| formula | case | theory | remark | E_des of the gaseous product [eV] |
|---|---|---|---|---|
| NH₂-terminated α-cristobalite SiO₂(101) at 4.9 NH₂ nm⁻² | etch step (*O)3Si(OH) + H2O(g) + H2O(g) → (*O)2Si(OH)2 + *OH + H2O(g) (H2O breaking the Si-O back bond, with a second H2O as the proton's relay), simulation cell of 1.63 nm² | rev-vdW-DF2//r2SCAN+rVV10 | not checked against measurements; a better way to the gas may need less; the surface is metastable, as it has a lower form | 0.38 |
| β-Si3N4(10-10) with 4.5 NH2 and 4.5 NH per nm² | etch step (*N)3Si(OH) + H2O(g) + H2O(g) → (*N)2Si(OH)2 + *NH + H2O(g) (H2O breaking the Si-N back bond, with a second H2O as the proton's relay), 1.32 nm² cell | HSE06-D3(BJ)//r2SCAN+rVV10 | not checked against measurements; a better way to the gas may need less | 0.31 |